Calculated properties

Q: What does vdW-DF-cx give for Mg2AsBr (space group R3m) (under an applied pressure of 2 GPa)?
A: The minimum optical phonon frequency ω$_{min}$ at the Γ point (imaginary modes negative) is 38.83 cm⁻¹.

Q: What does DFT-PBE give for cubic HfNiSi (space group #216) (at 16 GPa)?
A: The cell volume per atom is 14.8 Å³ per atom.

Q: What does DFT-PBEsol give for monoclinic MnCo$_3$ (space group #10) (remark: doubtful: it includes the strain energy of another functional's geometry)?
A: The formation energy is 0.15 eV per atom.

Task: estimate the DFT-PBEsol result for orthorhombic HfGeO$_4$ (space group #31) (+0.8% biaxial strain in the (001) plane).
Answer: lattice constant a 3.864 Å, unit-cell edge length b 6.198 Å, lattice parameter c 8.907 Å, volumetric mass density 4.906 g/cc, mean nearest-neighbor separation 1.830 Å and shortest center-to-vertex distance in the Hf coordination polyhedron 1.919 Å

Q: What does PET-OMat-S (machine-learned potential) give for Th2BiN2 (space group I4/mmm) (at 4 GPa)?
A: The minimum optical phonon frequency ω$_{min}$ at the Γ point (imaginary modes negative) is 64.71 cm⁻¹.

Task: estimate the DFT-PBEsol result for cubic Be$_4$TiV (space group #216) (+2.4% biaxial strain in the (110) plane).
Answer: mean density of states in a window of roughly ±0.2 eV centred on E$_F$ 0.728 states/eV per atom, spin polarization ratio near the Fermi energy -45.40 %, largest atomic spin magnetic moment 1.382 μ_B and avg. in-plane stress (+ = tension) 7.054 GPa

Q: What does rev-vdW-DF2 give for FeNbSe4 (space group P-6m2) (-2.4% biaxial strain in the (0001) plane)?
A: The mean density of states in a window of roughly ±0.2 eV centred on E$_F$ is 0.725 states/eV per atom, the spin polarization ratio near the Fermi energy is -8.39 %, the largest atomic spin magnetic moment is 1.587 μ_B, the strain energy E$_s$ is 13.38 meV atom⁻¹ and the avg. in-plane stress (+ = tension) is -4.277 GPa.

Q: What does r2SCAN+rVV10 give for ScGeSbTe4 (space group R3m) (+2% biaxial strain in the (0001) plane, other dimensions held)?
A: The mean nearest-neighbor separation is 2.918 Å, the shortest center-to-vertex distance in the Sb coordination polyhedron is 2.965 Å and the distance from antimony to the furthest atom in its first coordination sphere is 3.286 Å.